Relaxed structures from a DFT study of C on As's site next to interstitial Li in GaAs (F-43m)

They can include metastable forms and reference structures, such as a clean host or a free molecule. Learned potentials proposed many of the starting structures, and made any amorphous part.

A periodic cell (As127CGa128Li), relaxed in HSE06:
257
Lattice="-11.3671 11.3671 11.3671 11.3671 -11.3671 11.3671 11.3671 11.3671 -11.3671" pbc="T T T"
As 9.943 12.786 -9.945
Ga 11.364 8.523 -8.525
As 12.787 7.104 -7.104
As 9.943 9.947 -7.107
As 7.105 12.786 -7.107
Ga 5.682 5.684 -5.684
Ga 8.525 8.523 -5.686
Ga 14.202 8.527 -5.677
Ga 11.363 11.364 -5.687
Ga 8.521 14.206 -5.687
Ga 5.684 17.044 -5.677
As 7.104 4.263 -4.262
As 12.787 4.263 -4.264
As 4.268 7.111 -4.261
As 9.946 7.104 -4.263
As 7.12 9.962 -4.266
As 4.261 12.788 -4.263
Ga 5.684 2.841 -2.841
Ga 11.364 2.842 -2.837
Ga 17.05 2.841 -2.842
Ga 2.843 5.686 -2.842
Ga 8.524 5.683 -2.839
Ga 14.21 5.683 -2.84
Ga 5.692 8.534 -2.839
Ga 11.373 8.527 -2.848
Ga 2.841 11.367 -2.839
Ga 8.534 11.376 -2.821
Ga 5.684 14.215 -2.848
Ga 2.841 17.053 -2.84
As 1.42 1.421 -1.422
As 7.104 1.421 -1.419
As 12.788 1.42 -1.421
As 4.263 4.264 -1.42
As 9.939 4.262 -1.412
As 15.635 4.264 -1.415
As 1.421 7.105 -1.42
As 7.106 7.106 -1.418
As 12.788 7.106 -1.42
As 4.264 9.948 -1.418
As 9.958 9.95 -1.422
As 1.419 12.781 -1.412
As 7.108 12.8 -1.422
As 4.263 15.631 -1.42
As 1.422 18.478 -1.415
Ga 5.683 0.003 0.004
Ga 11.367 -0.002 0.002
Ga 22.731 0.001 -0.003
Ga 2.835 2.848 0.001
Ga 8.512 2.843 0.015
Ga 14.208 2.841 -0.001
Ga 19.892 2.839 -0.003
Ga 0.006 5.677 0.001
Ga 5.682 5.685 0.006
Ga 11.366 5.685 0
Ga 2.842 8.524 0.006
Ga 8.528 8.53 0
Ga 0.001 11.355 0.015
Ga 5.687 11.37 0
Ga 2.842 14.208 0
Ga -0.001 17.051 -0.001
As 1.417 -1.405 1.437
As 7.103 -1.417 1.424
As 4.261 1.433 1.425
As 9.945 1.421 1.424
As 15.629 1.416 1.416
As 1.426 4.268 1.432
As 7.082 4.26 1.445
As 12.788 4.263 1.421
As -1.409 7.103 1.425
As 4.262 7.104 1.427
As 9.945 7.106 1.421
As 1.418 9.924 1.445
As 7.107 9.95 1.42
As -1.421 12.787 1.424
As 4.264 12.788 1.421
As 1.421 15.63 1.421
Ga 5.683 -2.837 2.845
Ga 11.367 -2.84 2.839
Ga 8.521 0.005 2.846
Ga 14.205 -0.02 2.822
Ga 19.887 -0.005 2.837
Ga -0.004 2.839 2.838
Ga 11.366 2.842 2.843
Ga 17.047 2.839 2.842
Ga 8.522 5.685 2.845
Ga 14.208 5.686 2.841
Ga 5.686 8.528 2.843
Ga 11.367 8.54 2.829
Ga -2.838 11.363 2.846
Ga 2.843 11.364 2.845
Ga 8.529 11.372 2.838
Ga 0 14.208 2.843
Ga 5.698 14.21 2.829
Ga 2.844 17.05 2.841
Ga 2.862 0.009 2.851
Ga 5.649 2.848 2.886
Ga -2.833 5.705 2.851
Ga 2.848 5.69 2.865
Ga 0.005 8.491 2.886
As 7.104 -4.26 4.262
As 12.788 -4.262 4.262
As 4.261 -1.416 4.275
As 9.945 -1.417 4.263
As 15.629 -1.425 4.257
As 7.101 1.429 4.27
As 12.789 1.41 4.252
As 1.469 1.47 4.312
As -1.372 4.311 4.312
As 4.217 4.267 4.322
As 9.945 4.264 4.264
As 15.629 4.262 4.263
As -4.259 7.103 4.275
As 1.424 7.059 4.322
As 7.105 7.107 4.264
As 12.786 7.113 4.256
As -1.414 9.943 4.27
As 4.265 9.947 4.264
As 9.946 9.95 4.262
As -4.26 12.787 4.263
As 1.421 12.788 4.264
As 7.107 12.788 4.262
As -1.432 15.632 4.252
As 4.271 15.629 4.256
Ga 5.683 -5.682 5.683
Ga 11.364 -5.679 5.684
Ga 8.512 -2.827 5.684
Ga 14.208 -2.842 5.683
Ga 5.649 0.045 5.689
Ga 11.366 0.002 5.684
Ga 17.047 0.001 5.681
Ga 14.205 2.837 5.678
Ga 8.521 2.851 5.693
Ga 5.671 5.7 5.685
Ga 11.367 5.688 5.681
Ga -2.798 8.491 5.689
Ga 2.858 8.514 5.685
Ga 8.522 8.527 5.684
Ga -5.669 11.355 5.684
Ga 0.009 11.363 5.693
Ga 5.685 11.365 5.684
Ga -2.841 14.208 5.684
Ga 2.846 14.209 5.681
Ga -0.006 17.048 5.678
Li 0.111 2.953 5.795
Ga 2.722 3.084 5.926
Ga 0.242 5.564 5.926
As 7.104 -7.104 7.105
As 12.787 -7.105 7.104
As 4.263 -4.261 7.105
As 9.939 -4.254 7.103
As 1.425 -1.409 7.11
As 7.082 -1.397 7.102
As 12.788 -1.42 7.105
As 9.945 1.423 7.105
As 4.217 1.48 7.109
C 1.382 4.224 7.066
As -4.252 4.268 7.11
As 7.091 4.264 7.106
As 12.787 4.262 7.103
As 4.178 7.021 7.115
As -7.104 7.105 7.105
As -1.362 7.059 7.109
As 9.945 7.105 7.105
As -4.239 9.924 7.102
As 1.422 9.933 7.106
As 7.072 9.915 7.108
As -7.096 12.781 7.103
As -1.42 12.788 7.105
As 4.262 12.787 7.105
As 9.935 12.777 7.106
As -1.372 1.47 7.153
Ga 2.585 5.427 8.269
Ga 0.242 3.084 8.406
Ga 8.524 -5.681 8.525
Ga 5.682 -2.835 8.526
Ga 11.366 -2.841 8.526
Ga 2.848 0.023 8.532
Ga 8.522 0.003 8.527
Ga 5.672 2.843 8.542
Ga 11.367 2.839 8.53
Ga -2.82 5.69 8.532
Ga 8.519 5.678 8.52
Ga -5.678 8.524 8.526
Ga 0.001 8.514 8.542
Ga 5.627 8.469 8.515
Ga 11.366 8.525 8.525
Ga 8.505 11.347 8.522
Ga -8.523 11.367 8.525
Ga -2.839 11.364 8.527
Ga 2.836 11.362 8.52
As 9.946 -7.105 9.946
As 7.106 -4.26 9.948
As 4.262 -1.415 9.946
As 9.945 -1.421 9.948
As 7.105 1.422 9.949
As 1.425 1.48 9.901
As -1.362 4.267 9.901
As 4.178 4.273 9.863
As 9.945 4.263 9.946
As 1.43 7.021 9.863
As -4.257 7.104 9.946
As 7.09 7.095 9.936
As -7.102 9.948 9.948
As -1.42 9.947 9.949
As 4.252 9.933 9.936
As 9.94 9.942 9.946
As 7.1 12.783 9.946
Ga 0.005 0.045 11.333
Ga -2.798 2.848 11.333
Ga 5.627 5.673 11.311
Ga 2.83 8.469 11.311
Ga 5.692 -5.681 11.376
Ga 2.842 -2.835 11.366
Ga 8.528 -2.842 11.371
Ga 5.686 0.001 11.37
Ga 2.858 2.843 11.356
Ga 8.522 2.842 11.369
Ga -5.678 5.684 11.366
Ga 0.001 5.701 11.356
Ga -8.523 8.535 11.376
Ga -2.841 8.528 11.37
Ga 8.513 8.518 11.359
Ga 5.675 11.356 11.359
As 7.12 -7.107 12.804
As 4.264 -4.26 12.79
As 1.418 -1.397 12.766
As 7.107 -1.422 12.791
As -1.414 1.429 12.785
As 4.265 1.422 12.789
As -4.239 4.26 12.766
As 1.422 4.264 12.775
As 7.072 4.267 12.756
As -7.102 7.106 12.79
As -1.42 7.108 12.789
As 4.252 7.095 12.774
As 9.94 7.104 12.784
As 1.424 9.915 12.756
As 7.099 9.942 12.783
Ga 5.687 -2.842 14.212
Ga 2.843 0.003 14.206
Ga 5.685 2.842 14.207
Ga 0.009 2.851 14.205
Ga -2.839 5.685 14.206
Ga 2.836 5.678 14.204
Ga 8.505 5.68 14.189
Ga 5.675 8.518 14.197
As 4.264 -1.421 15.629
As 1.421 1.423 15.629
As -1.42 4.264 15.629
As 4.262 4.263 15.629
As 7.1 7.104 15.624
Ga 2.842 -2.841 17.05
Ga 0 0.002 17.05
Ga -2.841 2.842 17.05
Ga 2.846 2.839 17.051
As 1.421 -1.42 18.472
Ga -0.006 2.837 19.889

A periodic cell (As127CGa128Li), relaxed in DD-r2SCAN (8.6% exact exchange):
257
Lattice="-11.3151 11.3151 11.3151 11.3151 -11.3151 11.3151 11.3151 11.3151 -11.3151" pbc="T T T"
Ga 11.311 8.483 -8.485
As 12.728 7.071 -7.071
As 9.897 9.901 -7.074
Ga 5.656 5.657 -5.657
Ga 8.485 8.483 -5.659
Ga 14.137 8.487 -5.651
Ga 11.311 11.309 -5.66
Ga 8.479 14.141 -5.66
Ga 5.657 16.967 -5.651
As 7.071 4.244 -4.242
As 12.727 4.243 -4.243
As 4.248 7.078 -4.241
As 9.9 7.071 -4.243
As 7.086 9.916 -4.246
As 4.241 12.73 -4.243
Ga 5.657 2.828 -2.827
Ga 11.311 2.829 -2.823
Ga 16.971 2.828 -2.828
Ga 2.829 5.659 -2.828
Ga 8.485 5.657 -2.826
Ga 14.144 5.657 -2.826
Ga 5.665 8.495 -2.826
Ga 11.32 8.487 -2.834
Ga 2.827 11.315 -2.826
Ga 8.493 11.323 -2.807
Ga 5.657 14.15 -2.834
Ga 2.827 16.974 -2.826
As 1.413 1.415 -1.414
As 7.071 1.414 -1.412
As 12.729 1.414 -1.413
As 4.243 4.244 -1.413
As 9.893 4.242 -1.405
As 15.563 4.245 -1.408
As 1.414 7.073 -1.413
As 7.073 7.074 -1.411
As 12.729 7.073 -1.413
As 4.244 9.903 -1.411
As 9.911 9.905 -1.414
As 1.412 12.723 -1.405
As 7.075 12.741 -1.415
As 4.243 15.559 -1.413
As 1.415 18.393 -1.408
Ga 5.657 0.003 0.005
Ga 11.314 -0.002 0.003
Ga 22.626 0 -0.002
Ga 2.822 2.835 0.002
Ga 8.473 2.83 0.016
Ga 14.143 2.828 0
Ga 19.8 2.826 -0.002
Ga 0.005 5.652 0.002
Ga 5.655 5.658 0.007
Ga 11.313 5.658 0.001
Ga 2.828 8.485 0.007
Ga 8.488 8.49 0.001
Ga 0 11.303 0.015
Ga 5.66 11.318 0.001
Ga 2.829 14.143 0.001
Ga -0.002 16.973 0
As 1.41 -1.399 1.43
As 7.07 -1.411 1.418
As 4.241 1.426 1.419
As 9.899 1.415 1.418
As 15.557 1.409 1.411
As 21.212 1.412 1.415
As 1.419 4.249 1.425
As 7.049 4.241 1.439
As 12.729 4.244 1.416
As -1.404 7.071 1.419
As 4.242 7.072 1.421
As 9.899 7.074 1.415
As 1.411 9.879 1.439
As 7.074 9.904 1.414
As -1.415 12.728 1.418
As 4.244 12.729 1.415
As 1.414 15.559 1.416
Ga 5.657 -2.825 2.833
Ga 11.314 -2.827 2.827
Ga 2.849 0.008 2.838
Ga 8.481 0.005 2.834
Ga 14.139 -0.019 2.81
Ga 19.796 -0.005 2.825
Ga -0.004 2.826 2.824
Ga 11.313 2.829 2.831
Ga 16.969 2.826 2.83
Ga -2.822 5.679 2.837
Ga 8.482 5.659 2.832
Ga 14.142 5.66 2.829
Ga 5.659 8.489 2.831
Ga 11.315 8.501 2.817
Ga -2.825 11.311 2.834
Ga 2.829 11.312 2.832
Ga 8.49 11.32 2.825
Ga -0.001 14.143 2.831
Ga 5.671 14.145 2.817
Ga 2.83 16.972 2.829
Ga 5.623 2.834 2.873
Ga 2.835 5.665 2.851
Ga 0.004 8.453 2.873
As 7.071 -4.241 4.244
As 12.729 -4.243 4.243
As 9.899 -1.411 4.244
As 15.557 -1.419 4.239
As 12.73 1.404 4.233
As 18.386 1.412 4.241
As 9.899 4.244 4.245
As 15.556 4.243 4.244
As 7.072 7.075 4.245
As 12.727 7.081 4.237
As 4.245 9.902 4.245
As 9.9 9.904 4.243
As -4.241 12.729 4.244
As 1.414 12.729 4.245
As 7.074 12.73 4.243
As -1.426 15.56 4.233
As 4.251 15.557 4.237
As 4.241 -1.41 4.256
As 7.068 1.422 4.251
As 1.462 1.461 4.29
As 4.199 4.248 4.302
As -1.369 4.292 4.29
As 1.418 7.029 4.302
As -4.24 7.071 4.256
As -1.408 9.898 4.251
Ga 5.657 -5.657 5.657
Ga 11.311 -5.653 5.658
Ga 8.473 -2.814 5.659
Ga 14.143 -2.829 5.658
Ga 5.623 0.044 5.664
Ga 11.313 0.002 5.658
Ga 16.969 0 5.656
Ga 8.482 2.838 5.667
Ga 14.14 2.824 5.653
Ga 5.646 5.675 5.659
Ga 11.314 5.662 5.656
Ga -2.786 8.453 5.664
Ga 2.845 8.476 5.659
Ga 8.483 8.488 5.659
Ga -5.644 11.303 5.659
Ga 0.008 11.311 5.667
Ga 5.658 11.313 5.658
Ga -2.828 14.143 5.658
Ga 2.832 14.144 5.656
Ga -0.006 16.97 5.653
Li 0.108 2.938 5.767
Ga 2.712 3.068 5.897
Ga 0.237 5.542 5.897
C 1.376 4.207 7.036
As 7.071 -7.072 7.073
As 12.727 -7.073 7.072
As 4.243 -4.242 7.074
As 9.893 -4.235 7.071
As 1.419 -1.404 7.078
As 7.049 -1.391 7.07
As 12.729 -1.414 7.073
As 9.899 1.416 7.074
As -1.369 1.461 7.121
As 4.199 1.472 7.077
As -4.234 4.249 7.078
As 7.059 4.245 7.074
As 12.728 4.242 7.072
As -1.358 7.029 7.077
As 4.161 6.991 7.082
As -7.072 7.073 7.074
As 9.899 7.072 7.073
As -4.221 9.879 7.07
As 1.415 9.889 7.074
As 7.04 9.87 7.076
As -7.065 12.723 7.072
As -1.414 12.729 7.074
As 4.242 12.729 7.073
As 9.889 12.719 7.075
Ga 2.576 5.406 8.235
Ga 0.238 3.068 8.372
Ga 8.485 -5.655 8.486
Ga 5.655 -2.823 8.488
Ga 11.313 -2.828 8.488
Ga 2.835 0.022 8.494
Ga 8.482 0.003 8.488
Ga 5.646 2.83 8.504
Ga 11.314 2.826 8.492
Ga -2.808 5.665 8.494
Ga 8.48 5.652 8.482
Ga 5.601 8.431 8.476
Ga -5.652 8.485 8.488
Ga 0 8.476 8.504
Ga 11.313 8.486 8.487
Ga -8.485 11.315 8.486
Ga -2.827 11.312 8.488
Ga 2.822 11.31 8.482
Ga 8.466 11.296 8.484
As 4.161 4.253 9.82
As 1.423 6.991 9.82
As 9.9 -7.072 9.901
As 7.073 -4.24 9.903
As 4.242 -1.408 9.901
As 9.899 -1.414 9.903
As 7.072 1.416 9.905
As 1.418 1.472 9.858
As -1.358 4.248 9.858
As 9.899 4.244 9.902
As -4.238 7.072 9.901
As 7.058 7.062 9.892
As -7.07 9.903 9.903
As -1.414 9.902 9.905
As 4.233 9.888 9.892
As 9.894 9.896 9.901
As 7.067 12.724 9.901
Ga 5.665 -5.655 11.324
Ga 2.828 -2.823 11.315
Ga 8.488 -2.828 11.32
Ga 0.004 0.044 11.282
Ga 5.659 0.001 11.319
Ga -2.786 2.834 11.282
Ga 2.845 2.83 11.305
Ga 8.483 2.829 11.318
Ga 5.601 5.647 11.26
Ga -5.652 5.658 11.315
Ga 0 5.675 11.305
Ga 2.817 8.431 11.261
Ga -8.485 8.495 11.324
Ga -2.829 8.489 11.319
Ga 8.474 8.479 11.308
Ga 5.649 11.304 11.308
As 7.086 -7.075 12.745
As 4.244 -4.24 12.732
As 1.411 -1.391 12.708
As 7.074 -1.415 12.733
As -1.408 1.422 12.727
As 4.245 1.416 12.731
As -4.221 4.241 12.708
As 1.415 4.245 12.718
As 7.04 4.247 12.699
As -7.07 7.074 12.732
As -1.414 7.075 12.731
As 4.233 7.062 12.717
As 9.894 7.072 12.726
As 1.417 9.87 12.699
As 7.066 9.896 12.725
Ga 5.66 -2.828 14.148
Ga 2.829 0.003 14.142
Ga 0.008 2.838 14.141
Ga 5.658 2.829 14.142
Ga -2.827 5.659 14.142
Ga 2.822 5.652 14.14
Ga 8.466 5.654 14.125
Ga 5.649 8.479 14.133
As 4.244 -1.414 15.559
As 1.414 1.416 15.559
As -1.414 4.244 15.559
As 4.242 4.244 15.558
As 7.067 7.072 15.554
Ga 2.828 -2.828 16.973
Ga -0.001 0.002 16.973
Ga -2.828 2.829 16.973
Ga 2.832 2.826 16.974
As 1.414 -1.414 18.388
Ga -0.006 2.824 19.799

A periodic cell (As127CGa128Li), relaxed in r2SCAN:
257
Lattice="-11.3357 11.3357 11.3357 11.3357 -11.3357 11.3357 11.3357 11.3357 -11.3357" pbc="T T T"
As 9.916 12.75 -9.918
Ga 11.332 8.499 -8.501
As 12.752 7.084 -7.084
As 9.916 9.919 -7.087
Ga 5.667 5.668 -5.668
Ga 8.502 8.499 -5.67
Ga 14.163 8.503 -5.661
Ga 11.332 11.33 -5.67
Ga 8.496 14.167 -5.67
Ga 5.668 16.998 -5.662
As 7.085 4.251 -4.25
As 12.751 4.251 -4.251
As 9.918 7.084 -4.251
As 7.099 9.933 -4.254
As 4.25 12.753 -4.251
As 4.256 7.091 -4.249
Ga 5.668 2.833 -2.833
Ga 11.333 2.834 -2.829
Ga 17.002 2.833 -2.834
Ga 2.835 5.67 -2.834
Ga 8.501 5.667 -2.831
Ga 14.171 5.668 -2.832
Ga 5.676 8.51 -2.831
Ga 11.341 8.503 -2.839
Ga 2.833 11.335 -2.831
Ga 8.509 11.343 -2.812
Ga 5.668 14.176 -2.839
Ga 2.833 17.005 -2.832
As 1.416 1.417 -1.417
As 7.084 1.417 -1.415
As 12.752 1.416 -1.416
As 9.911 4.25 -1.408
As 4.251 4.252 -1.416
As 15.592 4.252 -1.411
As 1.418 7.086 -1.416
As 7.086 7.087 -1.414
As 12.753 7.086 -1.416
As 4.252 9.921 -1.414
As 9.93 9.922 -1.417
As 1.415 12.746 -1.408
As 7.088 12.765 -1.417
As 4.251 15.588 -1.416
As 1.418 18.426 -1.411
Ga 5.668 0.003 0.004
Ga 11.336 -0.002 0.002
Ga 22.668 0 -0.003
Ga 2.827 2.84 0.001
Ga 8.489 2.835 0.015
Ga 14.169 2.834 0
Ga 19.837 2.831 -0.003
Ga 0.005 5.662 0.001
Ga 5.666 5.669 0.007
Ga 11.335 5.669 0.001
Ga 2.834 8.501 0.007
Ga 8.504 8.506 0.001
Ga 0 11.323 0.015
Ga 5.671 11.339 0.001
Ga 2.834 14.169 0.001
Ga -0.001 17.003 0
As 1.413 -1.402 1.432
As 7.083 -1.414 1.421
As 4.25 1.429 1.421
As 9.917 1.417 1.421
As 15.586 1.412 1.413
As 7.062 4.249 1.441
As 1.422 4.257 1.428
As 12.752 4.251 1.418
As -1.406 7.084 1.421
As 4.25 7.085 1.423
As 9.918 7.087 1.417
As 1.414 9.897 1.441
As 7.088 9.922 1.416
As -1.417 12.752 1.421
As 4.252 12.753 1.417
As 1.417 15.587 1.418
Ga 5.668 -2.83 2.837
Ga 11.336 -2.832 2.832
Ga 2.855 0.008 2.842
Ga 8.497 0.005 2.839
Ga 14.166 -0.02 2.815
Ga 19.832 -0.005 2.83
Ga -0.003 2.831 2.829
Ga 11.335 2.834 2.836
Ga 17 2.831 2.835
Ga -2.827 5.69 2.842
Ga 8.498 5.669 2.837
Ga 14.169 5.67 2.834
Ga 5.67 8.505 2.836
Ga 11.336 8.517 2.822
Ga -2.83 11.332 2.839
Ga 2.835 11.333 2.837
Ga 8.506 11.34 2.83
Ga 0 14.169 2.836
Ga 5.682 14.171 2.822
Ga 2.836 17.003 2.834
Ga 5.634 2.84 2.878
Ga 2.841 5.675 2.856
Ga 0.005 8.468 2.878
As 15.586 -1.421 4.246
As 12.754 1.406 4.24
As 18.42 1.415 4.249
As 12.751 7.093 4.244
As -1.428 15.589 4.24
As 4.259 15.586 4.244
As 12.752 -4.25 4.25
As 7.084 -4.249 4.251
As 4.25 -1.413 4.263
As 9.917 -1.413 4.252
As 7.081 1.425 4.259
As 1.466 1.463 4.298
As -1.371 4.301 4.298
As 4.207 4.256 4.31
As 9.918 4.252 4.253
As 15.585 4.251 4.251
As 1.422 7.041 4.31
As -4.248 7.084 4.263
As 7.086 7.088 4.253
As -1.41 9.916 4.259
As 4.254 9.92 4.253
As 9.918 9.922 4.25
As -4.248 12.752 4.251
As 1.418 12.753 4.253
As 7.088 12.753 4.25
Ga 5.668 -5.667 5.668
Ga 11.333 -5.663 5.668
Ga 8.489 -2.819 5.669
Ga 14.169 -2.834 5.668
Ga 5.634 0.044 5.674
Ga 11.335 0.002 5.668
Ga 17 0 5.666
Ga 8.498 2.843 5.677
Ga 14.166 2.829 5.663
Ga 5.657 5.685 5.67
Ga 11.335 5.673 5.666
Ga -2.791 8.468 5.674
Ga 2.851 8.491 5.67
Ga 8.499 8.504 5.669
Ga -5.653 11.323 5.669
Ga 0.009 11.332 5.677
Ga 5.669 11.334 5.669
Ga -2.833 14.169 5.668
Ga 2.838 14.17 5.666
Ga -0.006 17.001 5.663
Li 0.108 2.943 5.777
Ga 2.718 3.073 5.907
Ga 0.239 5.552 5.907
C 1.379 4.214 7.048
As 7.085 -7.084 7.085
As 12.751 -7.086 7.085
As 4.251 -4.25 7.086
As 9.911 -4.242 7.084
As 1.422 -1.407 7.091
As 7.062 -1.393 7.083
As 12.752 -1.416 7.086
As 9.918 1.419 7.086
As -1.371 1.463 7.135
As 4.207 1.475 7.09
As 12.752 4.25 7.084
As -4.241 4.257 7.091
As 7.072 4.253 7.087
As -1.359 7.042 7.09
As 4.168 7.003 7.095
As -7.084 7.086 7.086
As 9.917 7.085 7.086
As -4.228 9.897 7.083
As 1.418 9.907 7.087
As 7.053 9.888 7.089
As -7.077 12.746 7.084
As 9.907 12.742 7.087
As -1.416 12.753 7.086
As 4.251 12.752 7.086
Ga 2.58 5.415 8.249
Ga 0.238 3.073 8.387
Ga 8.501 -5.665 8.502
Ga 5.666 -2.828 8.503
Ga 11.335 -2.833 8.503
Ga 2.841 0.022 8.509
Ga 8.498 0.003 8.503
Ga 5.657 2.835 8.519
Ga 11.335 2.831 8.507
Ga -2.812 5.675 8.509
Ga 8.496 5.663 8.497
Ga 5.612 8.446 8.492
Ga -5.662 8.501 8.503
Ga 0.001 8.491 8.519
Ga 11.335 8.501 8.502
Ga -8.5 11.335 8.502
Ga -2.832 11.333 8.503
Ga 2.828 11.331 8.497
Ga 8.482 11.316 8.499
As 4.168 4.261 9.837
As 1.426 7.003 9.837
As 9.918 -7.085 9.918
As 7.086 -4.248 9.921
As 4.25 -1.411 9.919
As 9.918 -1.417 9.921
As 7.086 1.418 9.922
As 1.422 1.475 9.876
As -1.359 4.256 9.876
As 9.917 4.251 9.919
As -4.246 7.085 9.919
As 7.071 7.075 9.91
As -7.082 9.921 9.921
As -1.416 9.92 9.922
As 4.241 9.906 9.91
As 9.913 9.914 9.919
As 7.08 12.747 9.919
Ga 5.676 -5.665 11.345
Ga 2.834 -2.828 11.335
Ga 8.504 -2.834 11.34
Ga 0.005 0.044 11.303
Ga 5.67 0.001 11.339
Ga -2.791 2.839 11.303
Ga 2.851 2.835 11.326
Ga 8.499 2.834 11.338
Ga -5.662 5.669 11.335
Ga 0.001 5.685 11.326
Ga 5.612 5.658 11.281
Ga 2.823 8.446 11.281
Ga -8.5 8.51 11.345
Ga -2.833 8.505 11.339
Ga 8.49 8.494 11.328
Ga 5.66 11.325 11.328
As 1.414 -1.393 12.731
As -4.228 4.249 12.731
As 1.418 4.253 12.741
As 7.053 4.255 12.722
As 4.241 7.075 12.74
As 9.913 7.085 12.749
As 1.42 9.888 12.722
As 7.08 9.914 12.748
As 7.099 -7.088 12.768
As 4.252 -4.248 12.755
As 7.088 -1.418 12.756
As -1.41 1.425 12.75
As 4.254 1.418 12.754
As -7.082 7.087 12.755
As -1.416 7.088 12.754
Ga 5.671 -2.834 14.173
Ga 2.835 0.003 14.167
Ga 0.009 2.843 14.166
Ga 5.669 2.834 14.168
Ga -2.832 5.669 14.167
Ga 2.828 5.663 14.165
Ga 8.482 5.665 14.15
Ga 5.66 8.494 14.159
As 4.252 -1.417 15.587
As 1.418 1.419 15.587
As -1.416 4.252 15.587
As 4.251 4.251 15.586
As 7.08 7.085 15.582
Ga 2.834 -2.833 17.003
Ga 0 0.002 17.003
Ga -2.833 2.834 17.003
Ga 2.838 2.831 17.004
As 1.417 -1.416 18.421
Ga -0.006 2.829 19.835
